| Crystal | Space group | Case | Functional | Remark | Result |
|---|---|---|---|---|---|
| zinc-blende boron monophosphide | - | substitutional hydrogen impurity at the phosphorus site, charge -1, 1 unpaired electron, H relaxed off the site, no free-carrier scattering, 1e20 defects/cm³ | r²SCAN + T-matrix and Boltzmann transport | this method missed its lab check on dopants that give free carriers; leaves out scattering by the defect's spin or reorientation | average inverse relaxation time for phonon-defect scattering at 1.5 THz (force-constant change ΔK only) 0.22 ns⁻¹; average inverse relaxation time for phonon-defect scattering at 2 THz (force-constant change ΔK only) 0.80 ns⁻¹; average inverse relaxation time for phonon-defect scattering at 3 THz (force-constant change ΔK only) 11 ns⁻¹; average inverse relaxation time for phonon-defect scattering at 4 THz (force-constant change ΔK only) 160 ns⁻¹; average inverse relaxation time for phonon-defect scattering at 6 THz (force-constant change ΔK only) 150 ns⁻¹; average inverse relaxation time for phonon-defect scattering at 8 THz (force-constant change ΔK only) 130 ns⁻¹ |
| 3C-carborundum | F-43m | manganese in an interstitial position, charge +2, 5 unpaired electrons, no free-carrier scattering, 1e20 defects/cm³ | HSE06 (partly with r²SCAN force constants) + T-matrix and Boltzmann transport | the same calculation in r2SCAN missed its lab check on dopants that give free carriers; the defect's scattering is probably a little low; leaves out scattering by the defect's spin or reorientation | average inverse relaxation time for phonon-defect scattering at 2 THz (force-constant change ΔK only) 0.077 ns⁻¹; average inverse relaxation time for phonon-defect scattering at 3 THz (force-constant change ΔK only) 0.46 ns⁻¹; average inverse relaxation time for phonon-defect scattering at 4 THz (force-constant change ΔK only) 1.7 ns⁻¹; average inverse relaxation time for phonon-defect scattering at 6 THz (force-constant change ΔK only) 12 ns⁻¹; average inverse relaxation time for phonon-defect scattering at 8 THz (force-constant change ΔK only) 72 ns⁻¹; average inverse relaxation time for phonon-defect scattering at 12 THz (force-constant change ΔK only) 170 ns⁻¹ |
| wurtzite GaN | P63mc | B on N's site, charge -1, 1 unpaired electron, no free-carrier scattering, 1e20 defects/cm³ | HSE06 (partly with r²SCAN force constants) + T-matrix and Boltzmann transport | the same calculation in r2SCAN missed its lab check on dopants that give free carriers; the defect's scattering is probably a little low; leaves out scattering by the defect's spin or reorientation; the change in the bonds probably reaches beyond the atoms calculated; from a small supercell, whose images affect the defect strongly | average inverse relaxation time for phonon-defect scattering at 1 THz (force-constant change ΔK only) 0.60 ns⁻¹; average inverse relaxation time for phonon-defect scattering at 1.5 THz (force-constant change ΔK only) 3.5 ns⁻¹; average inverse relaxation time for phonon-defect scattering at 2 THz (force-constant change ΔK only) 13 ns⁻¹; average inverse relaxation time for phonon-defect scattering at 3 THz (force-constant change ΔK only) 94 ns⁻¹; average inverse relaxation time for phonon-defect scattering at 4 THz (force-constant change ΔK only) 84 ns⁻¹; average inverse relaxation time for phonon-defect scattering at 6 THz (force-constant change ΔK only) 47 ns⁻¹ |
| gallium monoarsenide | - | substitutional hafnium impurity at the gallium site, neutral, 1 unpaired electron, 1e20 defects/cm³ | r²SCAN + T-matrix and Boltzmann transport | this method missed its lab check; leaves out scattering by the defect's spin or reorientation; the force constants are rough; sensitive to a small gap between the defect's levels | average inverse relaxation time for phonon-defect scattering at 0.5 THz (force-constant change ΔK only) 0.12 ns⁻¹; average inverse relaxation time for phonon-defect scattering at 1 THz (force-constant change ΔK only) 2.2 ns⁻¹; average inverse relaxation time for phonon-defect scattering at 1.5 THz (force-constant change ΔK only) 14 ns⁻¹; average inverse relaxation time for phonon-defect scattering at 2 THz (force-constant change ΔK only) 73 ns⁻¹; average inverse relaxation time for phonon-defect scattering at 3 THz (force-constant change ΔK only) 48 ns⁻¹; average inverse relaxation time for phonon-defect scattering at 4 THz (force-constant change ΔK only) 3.7 ns⁻¹ |